At the r2SCAN level, GeSi2O6 in C2 shows a volume per atom of 13 Å^3/atom.

According to r2SCAN+rVV10, Sn3PbO8 in P21/c, No. 14 has a magnetic moment per atom of 0.0 μB/atom.

At the PBE level, beta-NaFeO2-type GaLiS2 shows a formation energy from the elements of -1.0 eV/atom.

According to PBE, FeNi2Cl6 in P-31m, No. 162 has a maximum atomic magnetic moment μ_max of 3.51 μB, a magnetisation μ0M of 0.00 T and an energy of the lowest non-ferromagnetic order relative to the ferromagnetic state of -15 meV per magnetic atom.

According to r2SCAN, PaRbS3 in Pnma, No. 62 has a volume per atom of 30 Å^3/atom.

According to r2SCAN+U, GaFeO3 in R3m, No. 160 has a theoretical density of 5.49 g cm⁻³. When GaFeO3 (phase not stated) is measured, the density is 5.53 g/cm³ (Ga(2-x)Fe(x)O3 with x about 1, orthorhombic).

According to r2SCAN, PbMgEu in Pnma, No. 62 has a bulk modulus of 38 GPa.

At the r2SCAN+U level, Mg5Ni4O9H3F3 in P3m1, No. 156 shows a magnetic moment per atom of 0.0 μB/atom.

According to r2SCAN+rVV10, CrCoO3 in R3c, No. 161 has a theoretical density of 5.88 g cm⁻³, an energy relative to the most stable decomposition products of 27 meV/atom and an energy of cohesion of 5.37 eV/atom.

At the r2SCAN level, AlBa2Si3 in R32, No. 155 shows a magnetic moment per atom of 0.0 μB/atom.

According to r2SCAN+U, VO in Cmcm, No. 63 has a maximum atomic magnetic moment μ_max of 2.11 μB, a magnetisation μ0M of 0.00 T and an energy of the lowest non-ferromagnetic order relative to the ferromagnetic state of -508 meV per magnetic atom.

According to r2SCAN, Tl4(OCN)Cl3 in P4mm has a computed band gap of 2.6 eV.

According to r2SCAN+rVV10, HgTl2Se4 in Cmc21, No. 36 has an energy relative to the most stable decomposition products of 47 meV/atom.

According to r2SCAN+U+rVV10, V3SeCl7 in P3m1, No. 156 has a theoretical density of 3.20 g cm⁻³ and an energy relative to the most stable decomposition products of 63 meV/atom.

At the r2SCAN level, BeNi2Ti in R-3m, No. 166 shows a computed band gap of 0.0 eV.

According to r2SCAN+rVV10, FeOCl in P42/m, No. 84 has a computed band gap of 1.4 eV. In experiments on FeOCl (Pmmn), the band gap is 1.9 eV.